crystal & symmetry & system & functional & remark & result \\
\hline
gaseous Sc(SH)2 & - & name: bis(sulfanyl)scandium & binary-encounter-Bethe (BEB) theory on Hartree-Fock orbitals with an ωB97M-V threshold & not checked against measurements; Hartree-Fock's electronic state may differ from DFT's & total electron ionization (EI) cross-section maximum 12.4 Å²; peak position of the electron-impact ionization cross section 60 eV \\
O (interstitial) at a grain boundary in RuAl (CsCl prototype, asymmetric Σ75, (3 $\bar{4}$ 0)/(2 $\bar{1}$1 10), 52.2°) & - & site 66 of 127, sorted from most to least stable with an ML potential, 0.75 solute atoms nm⁻² & RPBE & not checked against measurements & E$_{seg}$ (vs. most stable site in bulk RuAl, negative = bound) 0.06 eV \\
gas-phase reaction Mo2O4I4 → 2 MoO2I2 & - & - & r2SCAN+rVV10//PBE0-D3(BJ) & not checked against measurements & ΔH$_{diss}$ at 298 K 26.9 kJ mol⁻¹ \\
Ir(CH$_{3}$NC(CH$_{3}$)NCH$_{2}$)(CO)$_{2}$/Ir(111) adsorption system & - & - & rev-vdW-DF2 & - & shortest Ir-Ir bond length at the adsorbate/surface interface 2.65 Å; shortest C-Ir distance (adsorbate C, surface Ir) 2.00 Å; shortest N-Ir distance (adsorbate N, surface Ir) 2.06 Å; largest C-N bond length inside the adsorbate 1.47 Å; largest Ir-C bond length inside the adsorbate 2.19 Å; C–C bond length in the adsorbate 1.51 Å \\
cobalt aluminide & Pm$\bar{3}$m & freestanding 4.99-nm-thick (110)-oriented thin film, conduction along [1$\bar{1}$0] at 300 K, 25 atomic planes thick & PBEsol & not checked against measurements & G$_{ball}$/W (ΔE$_{F}$ = -0.2 eV) 23.1 G₀/nm; G$_{ball}$/W (ΔE$_{F}$ = -0.1 eV) 22.5 G₀/nm; G$_{ball}$/W (ΔE$_{F}$ = +0.1 eV) 29.8 G₀/nm; G$_{ball}$/W (ΔE$_{F}$ = +0.2 eV) 38.1 G₀/nm \\
isolated system of one neutral scandium atom and one neutral mercury atom & - & lowest electronic state found, unrestricted calculation & scalar-relativistic MP2 & unlike r2SCAN's & 2M_S at R = 2.2 Å 1; 2M_S at R = 2.4 Å 1; 2M_S at R = 2.6 Å 1 \\
IGZO & P2/m & Sn at the In position neighboring a Ga vacancy defect, Ga and Zn ordered in rows, charge -1, spin 1/2, on the In site with 6 O at a mean 2.19 Å, about C1 symmetry, nucleus: O with 2 Ga at 1.90 to 1.91 Å and 1 Zn at 1.99 Å, 2.59 Å from the atom with the most spin & HSE06 & - & oxygen-17 hyperfine interaction tensor eigenvalue closest to zero -0.17 MHz; intermediate-magnitude principal value of the ¹⁷O hyperfine tensor -0.48 MHz; principal component of A(¹⁷O) with the largest absolute value -20.4 MHz; core-polarisation term of the isotropic ¹⁷O HFCC 5.14 MHz \\
a-SiO$_{2}$ terminated by OH at an areal density of 4.1 nm⁻² & - & band of the bend of OH bonded to Si (the highest in wavenumber of 3 such; one mode per cell) at the reacting site before the step O-H* + SiH3(NiPr2) → O-SiH3* + HNiPr2, 1.5 nm² supercell & r2SCAN+rVV10 & such values missed their lab check in r2SCAN+rVV10; one small patch, and a learned potential made the glass & harmonic normal-mode frequency 1067 1/cm; harmonic frequency with H replaced by D 819 1/cm \\
one Cr atom on free-standing monolayer 1T-PtS2 with two S vacancies, one in each face and as close as they can be & - & - & HSE06+rVV10 on r2SCAN+rVV10 geometries & the same calculation in r2SCAN+rVV10 missed its lab check; may not be converged; the empty opening is metastable; the highest hop lies on one face, not in the crossing & energy at the top of the pass-through barrier, relative to the atom far from the sheet -3.01 eV; energy at the through-sheet saddle point with respect to an adatom on the defect-free sheet -1.34 eV \\
α-aluminum oxide & - & Ca at the Al position, charge state -1, free-carrier scattering neglected, defect concentration 1 × 10²⁰ cm⁻³, directionally averaged & PBEsol (partly with r2SCAN force constants) + T-matrix and Boltzmann transport & the same calculation in r2SCAN missed its lab check on dopants that give free carriers; the defect's scattering is probably a little low & lattice thermal conductivity suppression (1 − κ$_{L}$/κ$_{L}$,0) at 300 K 19 %; increase in thermal resistivity at 300 K 6.4 m K/kW \\
gaseous WF5(NEtMe)⁺ & - & doublet, cation of: (ethylmethylamido)pentafluorotungsten & ωB97X-D3(BJ) & the ion is at best metastable & W Hirshfeld charge 1.05 e; lowest F Hirshfeld atomic charge -0.12 e; most positive Hirshfeld charge on a single F atom -0.09 e; sum of Hirshfeld atomic charges over the ethylmethylamido ligand 0.50 e; W Hirshfeld spin population 0.03; lowest spin population on an individual fluorine atom from Hirshfeld analysis 0.00 \\
gas-phase reaction CH3CHCO → CH2CHCO + H & - & - & a collision-limit estimate on r2SCAN-D4//PBE0-D3(BJ) with Lindemann falloff & not checked against measurements & log10 of an upper bound on the rate constant in s⁻¹ at 300 °C, in 100 Pa of N$_{2}$ -15.5 \\
amorphous In2O3 & - & O atom (bonded to 4 In; 2.90 Å from the defect) at interstitial H (charge +1; as a hydroxyl; nearest metals In at 2.5 Å, In at 2.6 Å, In at 2.7 Å, In at 2.8 Å and In at 3.0 Å) & HSE06 on r2SCAN geometries & such values missed their lab check; a learned potential made the glass & ¹⁷O NMR quadrupolar coupling parameter C_Q 2.39 MHz \\
TiO$_{2}$ (rutile) & - & P42/mnm film in (101) orientation, strained 0% along both in-plane directions & r2SCAN+rVV10 & not checked against measurements & strain energy E$_{strain}$ relative to the zero-stress cell 0.0 meV per formula unit; average in-plane normal stress (positive in tension) 0.0 GPa \\
polar orthorhombic (Pca21) Hf0.5Zr0.5O2 with N on 6.25% of the anion sites and compensating vacancies on 3.12% of the O sites & - & stress-free, one quasi-random Hf16Zr16O58N4 cell, single domain, axis 1 the long one and 3 along the polarization as counted from fluorite & r2SCAN & not checked against measurements & piezoelectric strain constant d$_{31}$ -1.0 pm/V; piezoelectric strain constant d$_{32}$ -2.4 pm/V; piezoelectric strain constant d$_{15}$ -1.1 pm/V; piezoelectric strain constant d$_{24}$ 12.2 pm/V \\
SiHCl(a) → SiH(a) + Cl(a) on the Co(0001) facet & - & - & rev-vdW-DF2 & not checked against measurements & energy change of the surface reaction, each species adsorbed on its own -0.56 eV \\